{"formula": "polar o-phase (Pca21) Hf0.5Zr0.5O2 (110) film with 7 layers of metal ions and vacuum on both sides", "case": "polarization along the c axis, alternating Hf/Zr layers, bare surfaces", "xc": "r²SCAN+rVV10", "remark": "not checked against measurements", "average cation Bader charge in cation layer 7 (counted from the surface with the higher vacuum level) [e]": 2.59}
{"formula": "Li-Rh-In compound LiRhIn2", "sg": "No. 225", "case": "r2SCAN lattice parameters and atomic positions", "xc": "r²SCAN with spin–orbit coupling + Boltzmann transport with a constant relaxation time", "remark": "the same calculation in r2SCAN missed its lab check on Hall coefficients for a constant mean free path", "low-field ordinary Hall constant at 295 K (positive if hole-like) [×10⁻¹⁰ m³/C]": 1.17}
{"formula": "layered hexagonal phase of GaN containing zinc at 8.33% and niobium at 4.17% of the cation sites, constrained to stay flat", "case": "fully relaxed Ga42Zn4Nb2N48 supercell, one special quasi-random structure", "xc": "r²SCAN+rVV10", "remark": "not checked against measurements", "unit-cell edge length a [Å]": 3.316, "c-axis lattice constant [Å]": 4.728}
{"formula": "pristine (100) surface of TiN", "case": "reaction [C4H10N]* + Ru(tmm)(CO)3 → [C4H10N]Ru(tmm)(CO)2* + CO (Ru(tmm)(CO)3 = tricarbonyl(trimethylenemethane)ruthenium) at a full inhibitor layer of butylamine (bound by BuNH2 → C4H10N* + ½ H2; 5.6 per nm²), lateral cell area 1.78 nm², under 10 Pa of gas", "xc": "transition-state theory on r²SCAN+rVV10", "remark": "not checked against measurements; from a constrained structure, not a true saddle; its electronic state is in doubt; with estimated vibrations", "Arrhenius activation energy of the reaction from the adsorbed state at 250 °C [eV]": 3.58, "log10 of the frequency factor for reaction of the adsorbed molecule in s⁻¹ at 250 °C": 11.3, "log10(k/s⁻¹) from the adsorbed state at 250 °C": -23.2}
{"formula": "Ag (silver)", "sg": "No. 225", "case": "Ag-site As at the energy barrier top for 1/6[11-2] shear on (111)", "xc": "r²SCAN", "net atomic charge of As from Bader analysis, site nearest the fault plane [e]": -0.33, "dNN(As), site closest to fault plane [Å]": 2.835, "net atomic charge of As from Bader analysis, far from the fault [e]": -0.32, "nearest-neighbor distance of As far from the fault [Å]": 2.914, "relaxation volume Ω_rel in the bulk-like region distant from the fault [Å3]": 1.9}
{"formula": "transition state of the first step of aqueous silicon–nitrogen bond cleavage by HF in the silicon nitride model compound Si(OH)3–N(SiH3)2", "case": "3 further explicit waters, etchant at 1 mol/L, associative path; at this point: Si-F forms and 2 H transfers", "xc": "B3LYP-D4/C-PCM", "interatomic distance r(Si-N) for the bond to the departing group [Å]": 1.740, "magnitude of the imaginary wavenumber [cm-1]": 115, "d(Si–F) of the forming bond [Å]": 2.057, "angle between the forming bond and the leaving-group bond [deg]": 85}
{"formula": "reaction cyclo[C(CH3)(O)CHCHCHCH]* → (MeCp)* + O* on Ru(0001)", "xc": "harmonic transition-state theory on RPBE//rev-vdW-DF2", "log10 of the rate constant of the forward reaction in s⁻¹ at 200 °C": 9.7, "log10 of the rate constant of the forward reaction in s⁻¹ at 300 °C": 10.3, "log10 of the rate constant of the forward reaction in s⁻¹ at 400 °C": 10.6, "lg(k_rev/s⁻¹) at 300 °C, site-normalised, unit coverages": -1.3}
{"formula": "AlSb (aluminum antimonide)", "sg": "No. 216", "case": "Frank partial bounding an extrinsic stacking fault, b = 1/3⟨111⟩, line direction ⟨110⟩, stacking fault on (111), lowest-energy core structure found, dislocation dipole array with core separation 23 Å", "xc": "r²SCAN", "remark": "not checked against measurements", "min. bond angle (Al core) [deg]": 84, "largest bond angle in the Al core [deg]": 136, "(ΔV/V_bulk)_min of the atomic Voronoi cells at the Al core [%]": -10.3, "upper limit of the per-atom Voronoi volume change with respect to the perfect crystal, Al core [%]": 9.4}
{"formula": "the gas-phase insertion SiH2Cl2 + SiF2 → SiH2ClSiClF2", "xc": "r²SCAN-D4//ωB97X-D3(BJ)", "remark": "the same calculation in ωB97M-V missed its lab check on activation energies", "enthalpy barrier at 298 K with respect to the free reactants on the singlet potential energy surface [kJ mol⁻¹]": 29.9}
{"formula": "interstitial O in amorphous Ga-Zn oxide (Ga:Zn = 5:1)", "case": "at a site where it rests at charge 0 as a peroxide ion, with O bonded to Ga at 1.93 Å, Ga at 1.95 Å, and O bonded to Ga at 2.02 Å, Ga at 2.04 Å, Fermi level at the conduction band minimum, against ½O2", "xc": "HSE", "remark": "a learned potential made the glass; not checked against measurements, and a related check on crystals missed; one site in one model; includes a lasting rearrangement of the glass", "formation energy in charge state 0 [eV]": 0.94, "formation energy in charge state -2 [eV]": -2.57}
{"formula": "otherwise H-covered Si(001)-2×1, with one P atom in the nearest like top site that isn't bonded to the site", "case": "reaction SiH2Cl2(g) → SiH2Cl* + Cl* (dissociative adsorption) at the two atoms of one dimer (bare Si and bare Si), no H on P, 2.36 nm² cell", "xc": "transition-state theory on rev-vdW-DF2//r²SCAN+rVV10", "remark": "r2SCAN+rVV10 missed its lab check on barriers", "log10 k_ads→TS (k in s⁻¹) at 800 °C": 11.4, "log10 k_ads→TS (k in s⁻¹) at 1000 °C": 11.5}
{"formula": "Mg-substituted wurtzite ZnO (66.7% cation-site substitution)", "case": "-1% biaxially strained (0001) film, disorder represented by a single Mg32Zn16O48 SQS, concerted polarization flip through the flat-layered hexagonal structure", "xc": "DFT-LDA", "spontaneous polarization Ps (half the switched charge along c) [μC/cm2]": 84.9}
{"formula": "gas-phase dissociative electron attachment e⁻ + RuCp(SiH3)(CO) → RuCp(CO)⁻ + SiH3", "xc": "B2GP-PLYP-D3(BJ)//ωB97X-D3(BJ)", "remark": "not checked against measurements", "thermochemical threshold at 0 K [eV]": 2.44}
{"formula": "(-111)-oriented monoclinic HfO2 after surface hydroxylation (2.3 × 10¹⁴ terminal and 2.3 × 10¹⁴ bridging OH groups/cm²)", "case": "O atom (in C3H5O2; bonded to C, and to Hf of the surface; one of 2 alike) of reacted EtCOOH (split into C3H5O2 (on Hf) and H (on O)), coverage 0.76 × 10¹⁴ cm⁻²", "xc": "r²SCAN on r²SCAN+rVV10 geometries", "remark": "other products may be lower", "ground-state Bader charge of O [e]": -1.25, "QTAIM charge of O in the presence of the core hole, including the hole's charge [e]": -0.73, "screening electrons gained by the adsorbate with the core hole (Bader count, which overstates charge transfer)": 0.19, "range of initial-state O 1s core-level shifts among like atoms (max − min) [eV]": 0.09}
{"formula": "lithium strontium germanide (LiSr2Ge3)", "sg": "No. 70", "case": "crystal structure from r²SCAN, cell edges a, b, c in order of increasing length", "xc": "r²SCAN", "remark": "its Fermi surface is small, so slight doping could change this greatly", "ballistic conductance per unit area across the (111) plane [×10¹⁵ S/m²]": 0.0431}
{"formula": "third transition state in the aqueous cleavage of the Hf-O bond of Hf(OH)3-OY(OH)2(H2O) (a cluster model of doped or mixed HfO2) by HF with H3O⁺", "case": "3 further explicit waters, etchant at 1 mol/L, its parts already together, a path on which the metal first binds the new group; at this point: Hf-O breaks", "xc": "ωB97M-V/SMD//B3LYP-D4", "Hf–O(leaving group) Wiberg bond index": 0.04, "intrinsic atomic orbital partial charge on the central hafnium atom [e]": 1.82, "IAO partial charge of the leaving oxygen atom [e]": -0.70}
{"formula": "β-silicon nitride", "case": "point defect B_N, N 2c site on the threefold axis, neutral charge state, B relaxed off-site", "xc": "HSE06 (partly with r²SCAN force constants) + T-matrix", "remark": "not checked against measurements; this method makes the pure crystal's conductivity far too high", "phonon-scattering resonance frequency f_res [THz]": 5.4}
{"formula": "a-In–Ga–Zn–O with cation ratio In:Ga:Zn = 2:1:1", "case": "13 O atoms (those within 4 Å of the defect) at an O vacancy (charge +2; the missing O was bonded to 2 In and 2 Zn; nearest metals Zn at 1.8 Å, Zn at 2.1 Å, In at 2.3 Å, In at 2.7 Å and Ga at 3.3 Å)", "xc": "r²SCAN", "remark": "not checked against measurements; a learned potential made the glass; includes a lasting rearrangement of the glass; without the cell's charged background, about 0.2 eV higher per unit of positive charge", "initial-state contribution to the mean oxygen 1s binding-energy shift from the same atoms in the absence of the defect [eV]": 0.01}
{"formula": "gaseous W(OMe)⁻", "case": "quintet, anion of: methoxotungsten", "xc": "ωB97X-D3(BJ)", "Hirshfeld atomic charge of W [e]": -0.60, "Hirshfeld partial charge on the methoxido ligand [e]": -0.40, "spin population (Hirshfeld) of the tungsten atom": 3.88, "methoxido ligand spin population from Hirshfeld analysis": 0.12}
{"formula": "isolated Mg⁰–Ni⁰ atom pair", "case": "lowest-lying state found, central collision (b = 0), energy in the centre-of-mass frame", "xc": "scalar-relativistic LDA", "remark": "not checked against measurements", "distance of closest approach r0 at E = 1000 eV [Å]": 0.4334, "distance of closest approach r0 at E = 3000 eV [Å]": 0.2871}
{"formula": "a bilayer of α-In2Se3 (fourfold side down) on α-In2Se3 (fourfold side up) sliding from AcBbA BcCaB to AcBbA CaAbC stacking", "case": "at +2% biaxial strain, sites lettered from the bottom, anions in capitals", "xc": "DFT-LDA", "remark": "the same calculation in r2SCAN+rVV10 missed its lab check; a layer's own planes slip at some shifts, so it may keep its form only by symmetry", "shear DW width (FK model) [nm]": 3.10}
{"formula": "interstitial O in non-crystalline In-Ga oxide of metal ratio In:Ga = 3:1", "case": "site that forms a peroxide in charge state 0, with one O bonded to Ga at 2.04 Å and In at 2.14 Å and the other to In at 2.16, 2.32 and 2.40 Å", "xc": "DD-PBE0", "remark": "a learned potential made the glass; not checked against measurements, and a related check on crystals missed; one site in one model", "E_CBM - E(2−/0) [eV]": 0.79, "E(2−/0) - E_VBM [eV]": 2.24}
{"formula": "hydrogenated amorphous silicon carbide (SiC:H) with 42% H (modelled as Si40C44H60)", "case": "reaction Si-C + HF → Si-F + H-C of one molecule with one Si-C bond, at one 1.9 Å bond picked for a low transition state, with the attacked Si bonded to 4 C, and the leaving C to 4 Si at angles of 86°, 121° and 122° to the bond", "xc": "rev-vdW-DF2 on r²SCAN+rVV10 geometries", "remark": "not checked against measurements; the glass is a bond-switching model", "energy of the pre-reaction complex relative to the gas-phase molecule and the bare glass [eV]": -0.35}
{"formula": "a-InGaZnO4 (low density, 5.24 g/cc)", "case": "O atom (bonded to 2 Ga and 1 Zn; 2.28 Å from the defect) at interstitial H (charge -1; as a hydroxyl; nearest metals Zn at 2.4 Å, Ga at 2.6 Å, In at 2.6 Å, In at 2.7 Å and Ga at 2.9 Å)", "xc": "r²SCAN", "remark": "not checked against measurements; a learned potential made the glass; metals trap two of the electrons, and in HSE06 such forms are almost never as stable as charge +1; without the cell's charged background, about 0.2 eV higher per unit of positive charge; with the core hole its sign may differ", "initial-state O 1s core-level shift (CLS) from the mean O binding energy in the defect-free film [eV]": 0.07, "change in the atom's initial-state O 1s binding energy on introducing the defect [eV]": 0.18}